ordered Hf0.5Zr0.5TaTe4 (No. 10) (+2.4% strain along [010], no Poisson relaxation) was studied in r2SCAN+D3(BJ), where its DOS within ~0.4 eV of EF equals 0.431 states/eV per atom, its E(ε) − E(0) equals 4.002 meV per atom and its uniaxial tensile stress (negative in compression) equals 1.937 GPa. Within PBE+D3(BJ), Mo2Re2S5Se3 (Cm) (+3.6% biaxial strain in the (100) plane) (remark: doubtful) is found to have a DOS within ~0.4 eV of EF of 0.526 states/eV per atom.